Simulation summary

r²SCAN+rVV10 run on NbSn2S3Se3 [R3], at p = 2 GPa (remark: doubtful: the average over energy may be far from the value at the Fermi level itself, and can even change the other way) finished: DOS within ~0.2 eV of E_F = 0.223 states/eV per atom
r²SCAN+D3(BJ) run on AgCu [P4/mmm] finished: DOS within ~0.2 eV of E_F = 0.280 states/eV per atom, mean magnitude of the group velocity on the Fermi surface = 10.42 10⁵ m/s
vdW-DF2 run on Ni5Cu [P-6m2] finished: DOS within ~0.2 eV of E_F = 1.658 states/eV per atom, spin polarisation in the vicinity of the Fermi level = -75.54 %, max. atomic spin moment m_s = 0.575 μ_B
SCAN run on VW2 [P21/m] finished: DOS within ~0.2 eV of E_F = 0.583 states/eV per atom
WC run on CoInGe [P4/nmm] finished: DOS within ~0.2 eV of E_F = 0.425 states/eV per atom, spin polarisation in the vicinity of the Fermi level = 8.74 %, max. atomic spin moment m_s = 0.562 μ_B, magneto-crystalline anisotropy energy per atom (positive values indicate an easy axis) = 0.036 meV atom⁻¹, K_u = 0.352 MJ/m³, atomic orbital magnetic moment (most magnetic element) = 0.047 μ_B
mBEEF run on FeNi5 [Cmmm], +4.5% uniaxial strain parallel to [001] finished: DOS within ~0.2 eV of E_F = 0.633 states/eV per atom, spin polarisation in the vicinity of the Fermi level = -53.73 %, max. atomic spin moment m_s = 3.117 μ_B
optB86b-vdW run on AgRu7 [Fm-3m] (remark: doubtful) finished: DOS within ~0.2 eV of E_F = 1.276 states/eV per atom
WC run on HfTaSi [P-62m] finished: DOS within ~0.2 eV of E_F = 0.900 states/eV per atom
rSCAN run on D019 Ti3In [P63/mmc], +1% uniaxial strain parallel to [1-100] finished: DOS within ~0.2 eV of E_F = 0.880 states/eV per atom
PBEsol run on CoNi2Ga [P4/mmm], -1% biaxial strain in the (001) plane finished: DOS within ~0.2 eV of E_F = 1.058 states/eV per atom, mean magnitude of the group velocity on the Fermi surface = 2.132 10⁵ m/s, spin polarisation in the vicinity of the Fermi level = -63.55 %, max. atomic spin moment m_s = 1.177 μ_B, energy difference ΔE with respect to the unstrained lattice = 1.509 meV atom⁻¹, mean in-plane stress (negative in compression) = -2.355 GPa
r2SCAN run on MgInSnBi [P4mm] finished: DOS within ~0.2 eV of E_F = 0.380 states/eV per atom, mean magnitude of the group velocity on the Fermi surface = 9.676 10⁵ m/s
BEEF-vdW run on Ta2Si3 [C2/m] finished: DOS within ~0.2 eV of E_F = 0.224 states/eV per atom
r2SCAN run on WSiC2 [R3m], [1-100] axis strained by +1.6%, remaining dimensions unchanged finished: DOS within ~0.2 eV of E_F = 0.388 states/eV per atom, mean magnitude of the group velocity on the Fermi surface = 3.484 10⁵ m/s, energy difference ΔE with respect to the unstrained lattice = 3.882 meV atom⁻¹, applied uniaxial stress (σ > 0 for tension) = 6.798 GPa
SG4 run on Nb2CoCu [I4/mmm], -1.5% uniaxial strain along [110] finished: DOS within ~0.2 eV of E_F = 0.876 states/eV per atom
r2SCAN run on PtPdSi [Amm2], +1.5% uniaxial strain parallel to [100] finished: DOS within ~0.2 eV of E_F = 0.210 states/eV per atom, energy difference ΔE with respect to the unstrained lattice = 0.632 meV atom⁻¹, applied uniaxial stress (σ > 0 for tension) = 1.047 GPa
HSE06 run on ordered Mg0.5Hg0.5SnSe2 [P2/m] finished: DOS within ~0.2 eV of E_F = 0.142 states/eV per atom